HSE06 run on LaLu₂Cu (P4mm, #99) finished: theoretical band gap = 0.00 eV
HSE06 run on WMo₂Se₂Te₄ (P6̄m2, #187), (0001) in-plane biaxial strain of -4.5% finished: theoretical band gap = 0.76 eV
r²SCAN+D4 run on NaCuGaBO4 (I-4), on the lattice of CuAgGaBO4 finished: theoretical band gap = 0.66 eV
HISS+SOC run on ScSnO₂ (R3̄m, #166), fixed InSnO₂ cell finished: theoretical band gap = 0.00 eV
HSE06 run on LaLiSTe (R3̄m, #166) finished: theoretical band gap = 2.88 eV
HSE06 run on Mg₂AgZn₂Hg (C2/m, #12), +2.25% (001) biaxial strain, out-of-plane dimension fixed finished: theoretical band gap = 0.00 eV
HSE06 run on MgGaAlO₄ (R3m, #160) finished: theoretical band gap = 4.83 eV
HSE06 run on BaSrSc2Te6 (Cm) finished: theoretical band gap = 1.74 eV
HSE06 run on InBN₂ (P4̄m2, #115), (110) in-plane biaxial strain of +0.75% finished: theoretical band gap = 1.89 eV
HSE06 run on NbMoCN (P6̄m2, #187) finished: theoretical band gap = 0.00 eV
DD-r²SCANH run on RbTaSI4 (C2) finished: theoretical band gap = 2.71 eV
optB86b-vdW run on AuInTe₄ (C2/m, #12), (001) in-plane biaxial strain of +3% finished: theoretical band gap = 0.00 eV
SCAN+rVV10 run on MoAs₂ (C2/m, #12), (001) in-plane biaxial strain of -1.6% finished: theoretical band gap = 0.00 eV [experiment: unstrained MoAs2 (C2/m): band gap 0 eV (a metal, no gap)]
PBEsol run on InAl2GaBAs5 (Cm), +3% biaxial strain in the (001) plane, other dimensions held finished: theoretical band gap = 0.44 eV
DD-RSH-CAM run on scheelite-type YVO₄ finished: theoretical band gap = 5.84 eV [experiment: YVO4 (I41/amd): band gap 3.7 eV (phosphor host, Eu activated)]
WC run on Ti3MoRh2 (P4/mmm), on the lattice of Ti3MoCu2 finished: theoretical band gap = 0.00 eV
HSE06 run on MgSnO₃ (R3̄c, #167) finished: theoretical band gap = 3.86 eV [experiment: MgSnO3 (phase not stated): optical gap 3.38 eV (film, direct allowed, spray-deposited from 1:1 Mg:Sn solution, annealed at 500 C, Tauc plot)]
LDA run on BaRh3Al2 (P6/mmm) finished: theoretical band gap = 0.00 eV
LDA run on MgZnS₂ (R3̄m, #166) finished: theoretical band gap = 1.87 eV
HSE06 run on In₅Ga₂As₃P₄ (R3m, #160) finished: theoretical band gap = 0.75 eV
LDA run on Ti₃Co₂Ga₃ (P6̄2m, #189) finished: theoretical band gap = 0.00 eV
HSE06 run on Y₄SeS₅ (Cm, #8) finished: theoretical band gap = 2.38 eV
r²SCAN-L run on CdHgS₂ (P3m1, #156), 2/2 SL finished: theoretical band gap = 0.39 eV
HSE06 run on Y₂InTaO₇ (Ama2, #40) finished: theoretical band gap = 4.87 eV